Calculated properties

Compound	System	Method	Remark	Interlayer spacing between cation layers 7 and 8 (numbered from the positively polarized surface) [Å]
freestanding (011)-oriented ZrO2 thin film 8 cation layers thick, cut from the ferroelectric orthorhombic Pca2_1 phase	1 N on O sites at the positive face and as many added H⁺ at the negative face per 38 Å² cell, polar c axis	r2SCAN+rVV10	not checked against measurements	1.618